Relaxed structures from a DFT study of Ga on As's site near the interface of Al2O3 on In0.5Ga0.5As(110)

They can include metastable forms and reference structures, such as a clean host or a free molecule. Learned potentials proposed many of the starting structures, and made any amorphous part.

A periodic cell (Al120As107Ga61H8In48O180), relaxed in HSE06:
524
Lattice="11.849 12.4576 0 -11.849 12.4576 0 0.4713 -0.3127 30.4117" pbc="T T T"
As -4.474 8.243 0.191
As 1.62 8.205 0.211
As 7.352 8.259 0.195
As 1.644 16.573 0.154
As 1.63 20.682 0.198
As -10.221 12.437 0.335
As 1.628 12.415 0.32
As 1.562 4.125 0.362
As -4.045 16.596 0.444
As 7.821 16.595 0.443
Ga 3.093 18.633 0.494
Ga 3.063 6.152 0.554
Ga -2.779 14.362 0.648
Ga -2.931 6.438 0.68
Ga -2.905 10.027 0.722
Ga 8.943 10.029 0.725
Ga 9.094 14.378 0.661
Ga -2.953 18.911 0.667
As -4.112 12.279 0.838
As 7.766 12.288 0.844
Ga -9.126 10.291 0.855
Ga 2.72 10.273 0.852
Ga 2.745 14.534 0.882
Ga -9.133 14.543 0.975
H -3.289 12.29 2.113
H 8.577 12.294 2.125
In 0.221 16.569 2.361
In 0.276 20.66 2.445
In -5.794 8.199 2.467
In 0.273 8.197 2.458
In 6.051 8.181 2.487
In -11.679 12.346 2.521
In 0.165 12.34 2.503
In -5.74 16.604 2.517
In 6.111 16.601 2.503
In 0.218 4.109 2.617
As 4.421 6.135 2.632
As -1.414 6.186 2.609
As -7.443 10.245 2.636
As -1.396 10.222 2.64
As 4.404 10.231 2.632
As -1.359 14.471 2.633
As 4.459 14.549 2.628
As -1.406 18.64 2.559
As 4.44 18.606 2.584
As -1.39 22.687 2.64
As -1.369 2.006 2.681
In -6.014 12.388 2.723
In 5.841 12.37 2.693
As -7.408 14.566 2.701
Ga -2.857 6.167 4.64
As -4.247 8.223 4.597
As 1.734 8.179 4.637
As 7.652 8.22 4.578
As 1.718 12.361 4.633
As -4.188 16.528 4.627
As 1.684 16.54 4.58
As 7.644 16.528 4.631
Ga -2.813 18.607 4.635
As 1.734 20.644 4.625
Ga 3.135 6.121 4.74
Ga -8.786 10.274 4.724
Ga -2.85 10.273 4.653
Ga 3.063 10.267 4.72
Ga 9.005 10.287 4.653
As -10.129 12.368 4.653
As -4.231 12.356 4.667
As 7.578 12.353 4.678
Ga -2.845 14.441 4.655
Ga 8.965 14.428 4.664
Ga 3.056 14.473 4.697
Ga 3.119 18.574 4.661
Ga -8.777 14.467 4.799
As 1.674 4.082 4.907
As -1.555 6.195 6.746
As 4.536 6.167 6.743
In -5.828 8.196 6.693
In 0.117 8.214 6.688
In 6.102 8.231 6.686
As -1.484 10.285 6.71
In 0.114 12.359 6.704
As -1.485 14.426 6.729
In -5.787 16.501 6.722
In 0.104 16.506 6.672
In 6.042 16.504 6.717
As -1.483 18.583 6.719
As 4.445 18.568 6.734
In 0.103 20.657 6.67
As -1.482 22.746 6.713
In 0.131 24.807 6.73
As -1.548 1.909 6.759
As -7.398 10.278 6.76
As 4.453 10.271 6.755
In -5.767 12.329 6.779
In 6.011 12.359 6.775
As -7.346 14.393 6.796
As 4.427 14.443 6.761
In -0.107 4.061 6.971
Ga 1.988 4.041 8.791
Ga -2.924 6.158 8.81
Ga 3.099 6.188 8.753
As -4.261 8.226 8.789
As 1.712 8.241 8.755
As 7.66 8.196 8.788
Ga -8.792 10.222 8.812
Ga -2.842 10.27 8.783
Ga 3.06 10.299 8.807
Ga 9.006 10.27 8.784
As -10.135 12.289 8.808
As 1.685 12.362 8.8
Ga -2.836 14.416 8.823
Ga 3.035 14.436 8.824
Ga 8.931 14.365 8.825
As -4.202 16.485 8.808
As 1.661 16.494 8.787
As 7.621 16.485 8.807
Ga -2.843 18.565 8.803
Ga 3.042 18.554 8.773
As 1.68 20.623 8.759
As -4.196 12.339 8.856
As 7.579 12.308 8.853
Ga -8.76 14.347 8.855
In -0.104 3.999 10.643
As 4.503 6.136 10.793
In 0.118 8.194 10.825
As 4.437 18.547 10.809
In 0.096 20.642 10.844
As -1.568 1.877 10.902
As -1.548 6.151 10.867
In -5.84 8.171 10.874
In 6.073 8.197 10.872
As 4.447 10.246 10.86
As -7.403 10.251 10.863
As -1.503 10.256 10.851
In -5.791 12.311 10.937
In 0.109 12.329 10.894
In 5.986 12.346 10.934
In 11.972 12.316 10.883
As -7.371 14.357 10.908
As -1.5 14.399 10.92
As 4.395 14.409 10.902
In -5.829 16.464 10.866
In 0.099 16.469 10.901
In 6.005 16.461 10.868
As -1.49 18.552 10.888
As -1.508 22.721 10.854
As 1.708 4.013 12.697
Ga 3.1 6.086 12.793
Ga -2.942 6.06 12.931
As 1.734 8.163 12.876
Ga -8.716 10.239 12.95
Ga 3.135 10.23 12.947
Ga -2.952 10.27 12.863
Ga 8.889 10.287 12.863
Ga -2.915 18.511 12.928
Ga 3.089 18.547 12.86
As 1.73 20.631 12.886
As -4.275 8.153 12.966
As 7.606 8.155 12.979
As -10.11 12.297 12.954
As 1.739 12.287 12.959
Ga -8.755 14.387 12.955
Ga -2.893 14.38 12.995
Ga 3.082 14.383 13.016
Ga 8.923 14.373 13.001
As -4.286 16.453 12.984
As 1.734 16.473 12.959
As 7.546 16.453 12.983
As -4.297 12.334 13.062
As 7.509 12.338 13.051
In -0.03 8.154 14.796
As -1.58 10.213 14.85
In -0.036 20.619 14.806
As -1.585 22.683 14.848
In 0.185 4.016 14.893
As -1.508 6.021 14.929
As 4.336 6.069 14.932
In 0.024 12.25 14.927
In 11.873 12.255 14.919
As -1.387 1.955 14.956
As 4.498 10.244 15.042
As -7.352 10.256 15.043
As -1.389 14.403 14.988
In 0.166 16.473 15.046
As -1.51 18.484 14.956
As 4.351 18.545 14.973
In -5.852 8.123 15.073
In 5.991 8.106 15.056
As -7.425 14.393 15.112
As 4.438 14.376 15.147
In -5.869 16.471 15.099
In 5.97 16.471 15.106
In -5.679 12.364 15.349
In 6.174 12.35 15.367
Ga 2.556 6.321 16.637
Ga 2.549 18.782 16.662
Ga -9.086 9.931 16.763
Ga 2.76 9.924 16.758
Ga -2.903 10.239 16.926
Ga 8.947 10.237 16.927
Ga -2.854 5.998 17.01
As -10.169 12.214 16.959
As 1.683 12.209 16.968
Ga -9.034 14.404 16.998
Ga 2.818 14.4 17.025
As -3.968 16.265 16.963
As 7.884 16.27 16.956
Ga -2.866 18.456 17.022
As 1.075 8.181 17.067
As 1.074 20.649 17.076
As 1.453 4.14 17.23
As 7.572 8.049 17.184
As -4.264 8.05 17.186
Ga -2.303 14.22 17.286
Ga 9.551 14.246 17.26
As 1.469 16.599 17.326
As -4.044 12.4 17.437
As 7.828 12.409 17.436
O 3.548 6.65 18.239
H -8.357 9.495 18.213
H 3.489 9.48 18.209
O -1.491 9.993 18.293
H -4.749 16.341 18.257
H 7.115 16.342 18.257
O 3.549 19.115 18.254
O -1.49 22.448 18.293
O -1.104 2.807 18.441
O -1.118 15.265 18.457
O -1.904 5.539 18.83
O -1.904 17.996 18.842
O -8.447 13.931 18.893
O 3.406 13.925 18.91
Al -0.553 4.415 19.049
O -1.36 12.931 19.027
O 10.489 12.93 19.031
O -6.871 16.57 19.114
O 4.976 16.571 19.12
Al -0.555 16.87 19.069
Al -0.834 11.344 19.209
Al 11.015 11.344 19.209
Al -9.732 12.607 19.303
Al 2.117 12.603 19.315
Al 3.818 5.371 19.389
Al 3.856 7.999 19.359
Al 3.815 17.829 19.398
Al 3.858 20.458 19.374
Al -4.785 8.48 19.634
Al 7.062 8.481 19.631
O -6.589 9.099 19.59
O 5.258 9.099 19.588
Al -2.091 9.129 19.737
O -3.772 9.905 19.693
O 8.077 9.906 19.69
Al -2.09 21.586 19.739
O 0.814 11.191 19.772
O 0.815 23.65 19.767
Al -0.69 1.82 19.942
O -3.065 7.688 19.869
O -3.065 20.146 19.87
Al -0.691 14.277 19.951
Al -7.837 15.199 19.965
Al 4.013 15.198 19.978
O -5.554 11.611 20.092
O 6.293 11.614 20.087
O 2.786 4.152 20.194
Al -2.852 6.052 20.239
O -8.602 11.278 20.211
O 3.246 11.272 20.213
O 2.796 16.611 20.221
Al -2.851 18.512 20.249
O 1.11 1.383 20.256
O 2.287 8.377 20.297
O 1.109 13.838 20.265
O 2.291 20.841 20.305
O 0.703 5.729 20.395
O 4.552 6.643 20.401
Al -6.942 10.639 20.389
Al 4.907 10.638 20.388
O -5.915 14.805 20.422
O 5.933 14.807 20.426
Al -5.616 16.525 20.373
Al 6.231 16.527 20.378
O 0.707 18.191 20.416
O 4.552 19.1 20.413
O -4.503 5.421 20.51
Al 1.924 10.107 20.533
O -4.504 17.88 20.513
Al 1.926 22.571 20.534
O -0.909 3.618 20.708
O -0.556 8.562 20.679
O -0.905 16.075 20.725
O -0.555 21.02 20.683
O -1.756 10.764 20.769
O 10.093 10.763 20.769
Al -3.736 11.236 20.767
Al 8.113 11.237 20.762
Al -5.522 13.182 20.772
Al 6.327 13.183 20.772
Al 0.802 7.418 20.871
Al 0.807 19.88 20.882
O -3.792 13.026 21.116
O 8.057 13.026 21.114
O -5.11 7.984 21.41
O 6.738 7.985 21.406
Al 1.664 4.658 21.463
Al 5.896 6.4 21.549
Al 1.665 17.117 21.479
Al -5.951 6.4 21.558
O -8.302 14.647 21.65
O -1.173 13.673 21.684
O 10.678 13.677 21.68
O 3.546 14.64 21.66
Al 1.859 1.823 21.779
Al 1.856 14.281 21.789
O -2.013 5.956 21.852
O -6.45 17.044 21.858
O 5.404 17.045 21.867
O -2.012 18.414 21.863
Al -0.64 9.973 21.973
Al -0.641 22.43 21.974
O -6.851 10.217 22.145
O 5.001 10.219 22.144
O -6.614 12.902 22.075
O 5.243 12.902 22.08
Al -1.62 4.229 22.216
O 1.22 9.98 22.152
Al -2.822 13.902 22.237
Al 9.028 13.902 22.234
Al -1.618 16.687 22.231
O 1.221 22.443 22.153
O -4.078 10.525 22.403
O 7.77 10.526 22.4
O 1.144 3.241 22.494
O 1.145 15.698 22.509
Al -5.365 9.282 22.566
Al 6.484 9.281 22.563
O -3.087 15.633 22.611
O 8.763 15.633 22.605
O 2.62 5.476 22.698
O 0.58 7.106 22.694
O 2.621 17.936 22.712
O 0.583 19.573 22.705
O -10.424 12.999 22.949
Al -1.207 7.181 22.982
Al 11.479 12.907 23.046
O 1.424 12.996 22.956
Al -7.031 14.465 22.976
Al 4.818 14.465 22.982
Al -1.204 19.641 22.99
O 5.169 6.65 23.129
Al -0.371 12.907 23.054
O 5.171 19.108 23.137
O -1.406 8.909 23.185
O -1.408 21.37 23.188
Al 4.317 5.075 23.307
O -0.787 11.268 23.296
O 11.062 11.27 23.295
Al -7.081 11.647 23.258
Al 4.772 11.648 23.261
Al 4.318 17.534 23.315
O -0.704 4.42 23.696
Al 1.973 9.699 23.721
O -2.892 12.929 23.714
O 8.956 12.93 23.713
O -0.703 16.873 23.714
Al 1.974 22.16 23.724
O 2.893 8.217 23.839
O 2.895 20.68 23.845
Al 1.966 6.655 23.897
O -5.393 14.466 23.873
O 6.46 14.47 23.874
Al 1.968 19.118 23.907
Al -3.88 11.425 23.956
Al 7.971 11.425 23.952
O -7.564 15.915 24.015
O 4.287 15.915 24.024
O -8.647 10.949 24.139
O 3.203 10.944 24.137
Al -4.237 15.793 24.107
Al 7.619 15.795 24.104
O -5.692 8.754 24.192
O 6.157 8.753 24.188
O -5.578 11.737 24.195
O 6.274 11.739 24.202
O -7.757 13.24 24.153
O 4.096 13.235 24.154
O -0.655 1.593 24.35
Al 0.475 3.029 24.267
Al 0.48 15.485 24.288
Al 4.533 7.682 24.391
O -0.656 14.051 24.359
Al 4.533 20.142 24.398
Al 2.356 13.049 24.481
Al -9.498 13.053 24.478
O -1.718 6.734 24.606
Al -1.119 10.069 24.596
O -1.713 19.194 24.611
Al -1.118 22.53 24.597
O -4.917 17.238 24.652
O 6.941 17.24 24.651
O 2.067 2.275 24.943
O 3.609 6.054 24.89
O 0.707 9.718 24.915
O 2.073 14.727 24.947
O 3.609 18.516 24.898
O 0.707 22.181 24.917
O -2.968 10.316 24.956
O 8.882 10.318 24.956
Al -0.607 5.368 25.239
Al -2.325 13.777 25.223
Al 9.529 13.776 25.222
Al -5.819 13.184 25.259
Al 6.04 13.196 25.254
O -3.018 15.409 25.348
O 8.838 15.409 25.345
Al -0.601 17.824 25.252
O 0.917 6.42 25.379
O 0.917 18.886 25.385
Al -8.14 15.276 25.547
Al 3.704 15.281 25.557
O 0.239 3.867 25.826
O 0.255 16.329 25.848
Al -5.286 8.52 25.907
Al 6.561 8.522 25.904
Al -8.527 11.071 25.982
Al 3.319 11.059 25.978
O -9.795 12.303 26.038
O 2.059 12.296 26.039
O -4.117 12.969 25.952
O 7.737 12.976 25.955
O -4.31 7.028 26.075
Al -2.56 7.053 26.146
O -7.02 8.194 26.12
O 4.827 8.191 26.114
O -4.312 19.487 26.072
Al -2.563 19.511 26.144
O -6.916 11.483 26.301
O 4.926 11.47 26.308
O -6.829 14.29 26.325
O 5.022 14.289 26.325
Al -4.991 17.789 26.285
Al 6.861 17.787 26.285
O -1.067 10.331 26.374
O -1.066 22.799 26.375
Al 3.791 5.641 26.621
Al 3.79 18.101 26.628
O 3.005 4.014 26.712
O -1.622 5.679 26.749
O 3.002 16.475 26.723
O -1.638 18.13 26.748
O 2.525 9.737 26.824
Al 0.661 9.965 26.77
Al -2.855 10.118 26.78
Al 8.994 10.123 26.779
O 2.527 22.204 26.825
Al 0.661 22.432 26.771
O -4.7 9.837 26.917
O 7.148 9.837 26.917
O -1.749 13.906 26.872
O 10.115 13.909 26.869
O 5.378 5.466 27.067
Al 1.192 6.832 27.13
O 5.38 17.919 27.064
Al 1.191 19.302 27.134
Al 1.329 3.687 27.193
Al -2.858 15.531 27.153
Al 8.997 15.528 27.151
Al 1.333 16.152 27.242
O -2.389 8.388 27.276
O -2.388 20.85 27.27
O 2.907 6.988 27.418
O 2.907 19.452 27.422
Al 3.746 8.589 27.5
O -4.116 16.782 27.482
O 7.738 16.779 27.479
Al 3.746 21.054 27.503
O 0.312 8.289 27.579
O 0.311 20.759 27.58
Al 5.761 10.747 27.68
Al -6.084 10.754 27.677
Al -3.921 12.822 27.715
Al 7.924 12.82 27.717
O 0.96 2.019 27.823
Al -10.085 12.811 27.816
Al 1.764 12.807 27.814
O 0.949 14.46 27.814
O 0.771 5.271 27.936
O 0.755 17.753 27.941
O -2.766 11.492 27.965
O 0.506 11.484 27.953
O 9.083 11.495 27.968
O 0.506 23.95 27.959
Al -6.886 13.685 28.073
Al 4.965 13.685 28.069
Al -0.751 1.887 28.244
O -8.451 13.019 28.244
O 3.395 13.037 28.25
Al -0.758 14.339 28.241
O -1.438 3.533 28.308
Al -0.967 5.228 28.337
O -5.557 12.356 28.281
O 6.289 12.352 28.281
O -3.793 14.466 28.27
O 8.064 14.463 28.27
O -1.44 15.99 28.31
Al -0.981 17.691 28.336
O -7.094 9.597 28.468
O 4.755 9.586 28.471
Al -1.176 8.265 28.613
Al -1.179 20.729 28.61
Al -1.12 11.499 28.774
Al 10.728 11.504 28.78
Al -4.891 15.788 28.85
Al 6.969 15.785 28.849
O -6.411 15.044 29.005
O 5.449 15.04 29.008
O -1.32 6.614 29.343
O -1.337 19.081 29.338
O -1.268 9.828 29.476
O -1.151 13.185 29.493
O 10.706 13.192 29.498
O -1.272 22.288 29.478
H 4.582 5.788 29.793
H 4.636 18.328 29.753
